Simulation summary

| crystal | symmetry | case | method | remark | result |
|---|---|---|---|---|---|
| Ti3TaWC5 | R3m | neutral v_{Ta}, periodic cell with 40 atoms | DFT-HSE06 | - | electronic density of states near the Fermi level (within about 0.4 eV) 0.185 states/eV per atom |
| La2PtSi2 | C2/m | - | SevenNet-0 (machine-learned potential) | - | formation enthalpy -1.02 eV atom⁻¹ |
| MgSc4PdCu2 | R-3m | (11-20) surface, 4.7 Å film | DFT-HSE06 | doubtful: it includes the strain energy of another functional's geometry | surface energy 1.19 J m-2 |
| (110)-oriented Hf2Pt3Pd surface | P4mm | film 9.7 angstroms in thickness | r²SCAN+SOC | - | E_vac − EF 4.46 eV |
| Y5Zn2Bi | I4/mcm | Pd_{Zn}, substituted fraction x = 1/8 | DFT-HSE06 | doubtful: it includes the strain energy of another functional's geometry | energy of substitution -1.38 eV |
| CaY2Se4 | P2/m | Sb substituting for Se (4-fold site), 1 in 16 | DFT-HSE06 | - | calculated max. energy gap near EF 0.660 eV; calculated energy gap between occupied and unoccupied states 0.660 eV; total spin magnetic moment of the cell 1 Bohr magnetons; largest atomic spin magnetic moment 0.442 Bohr magnetons |
| (010)-oriented CdHg2STe2 surface | Cmc2_1 | film 7.7 angstroms in thickness | DFT-PBEsol | - | ionization energy 5.20 eV |
| L12 TiPd3 | - | Pt_{Pd}, doped with 8.33% platinum | DFT-r2SCAN | - | electronic density of states near the Fermi level (within about 0.4 eV) 0.785 states/eV per atom |
| Ba2UMnS5O | I4mm | - | SOGGA | - | magnetic moment 0.50 μB per atom |
| Ba2ZnSn | P21/m | (010) surface, 14.4 Å film | HISS | - | calculated bandgap energy 0.17 eV |
| Ni5Ga4Al | P4/mmm | (101) surface, 8.5 Å film | DFT-HSE06 | doubtful: it includes the strain energy of another functional's geometry | surface energy 2.03 J m-2 |
| ordered Ba0.5Sr0.5Te | R-3m | - | DFT-HSE06 | - | calculated bandgap energy 2.35 eV |
| (110)-oriented W2Mo13 surface | P-1 | film 8.4 angstroms in thickness | DFT-PBEsol | doubtful: a label or description may not fit the structure that was computed | E_vac − EF 3.83 eV |
| BeHg3S4 | Cm | neutral v_{Hg} (site 2 of 3), periodic cell with 32 atoms | DFT-HSE06 | doubtful: the run may have ended in a false, metastable or unconverged electronic or spin state | calculated max. energy gap near EF 1.297 eV; calculated energy gap between occupied and unoccupied states 0.000 eV |
| (110)-oriented Cr3Si4 surface | I4/mmm | film 6.4 angstroms in thickness | DFT (LDA) | doubtful: it includes the strain energy of another functional's geometry | surface energy 2.14 J m-2 |
| ordered Hf1.5Zr0.5N | C2/m | F_{N} (next to 4 Hf and 2 Zr), substituted fraction x = 1/12 | DFT-PBEsol | - | electronic density of states near the Fermi level (within about 0.4 eV) 0.659 states/eV per atom |
| MgHf2O5 | Cmc2_1 | neutral H_{i}, periodic cell with 32 atoms | HLE17 | - | total spin magnetic moment of the cell 1 Bohr magnetons; largest atomic spin magnetic moment 0.309 Bohr magnetons |
| VP2O7 | P1 | neutral Va_{O} (site 1 of 4), periodic cell with 40 atoms | DFT (LDA) | doubtful | calculated max. energy gap near EF 2.695 eV |
| Ti9NbZn2 | P4/mmm | Hf substituting for Ti (site 2 of 4), 1 in 18 | DFT-PBEsol | - | electronic density of states near the Fermi level (within about 0.4 eV) 1.291 states/eV per atom |
| Pb2SBr2 | Cmcm | 2D form, number of layers: 2 | DFT (LDA) | - | ionization energy 5.29 eV |
| Ir5RhCo10 | C222 | - | DFT-r2SCAN | - | density 13.79 g/cc; mean nearest-neighbour (NN) spacing 2.559 Å; cell length a 5.183 Å; unit cell dimension b 14.82 Å; c-axis lattice parameter 5.183 Å; mean separation ⟨d⟩ between rhodium and its 12 closest neighbors 2.632 Å |
| (11-20)-oriented FrZnAs surface | P-6m2 | film 10.6 angstroms in thickness | MS0 | doubtful: it includes the strain energy of another functional's geometry | surface energy 0.26 J m-2 |
| Al3BP3Sb | Amm2 | - | DFT-r2SCAN | - | cell length a 3.830 Å; unit cell dimension b 7.647 Å; c-axis lattice parameter 10.95 Å |
| Hf2Zr2TiSe10 | P3m1 | neutral Zr-on-Hf antisite (site 1 of 2), 45-atom cell | sX-LDA | - | calculated max. energy gap near EF 0.501 eV; calculated energy gap between occupied and unoccupied states 0.501 eV |
| CaAg2SnS4 | I-42m | - | AM05 | - | calculated max. energy gap near EF 1.087 eV; calculated energy gap between occupied and unoccupied states 1.087 eV |
| Ti3TaRu2 | P4/mmm | - | r²SCAN+SOC | - | electronic density of states near the Fermi level (within about 0.2 eV) 0.632 states/eV per atom |
| ordered TaW0.2Mo0.8 | P4/mmm | - | DFT-HSE06 | - | calculated bandgap energy 0.00 eV |
| HfZrCN | P3m1 | - | HSE03 | - | electronic density of states near the Fermi level (within about 0.4 eV) 0.198 states/eV per atom |
| φ-AgIn2 | - | Y_{In}, substituted fraction x = 1/16 | DFT-r2SCAN | - | cell length a 6.865 Å; c-axis lattice parameter 5.727 Å; ⟨d⟩ from the doped site to its 15 NNs 3.405 Å; lattice volume change on a per-atom basis 0.007 % |
| GdCo2B2 | I4/mmm | - | PET-OMat-S (machine-learned potential) | - | formation enthalpy -0.55 eV atom⁻¹ |
| (110)-oriented V4MnAl surface | P4/mmm | film 6.3 angstroms in thickness | DFT-r2SCAN | doubtful | mean nearest-neighbour (NN) spacing 2.542 Å; vertical distance between the film's topmost and bottommost nuclei 4.506 Å; shortest nearest-neighbor distance 2.514 Å |
| Ca2Pd3Pt3Al4 | Cmmm | - | DFT-r2SCAN | doubtful | electronic density of states near the Fermi level (within about 0.4 eV) 0.251 states/eV per atom |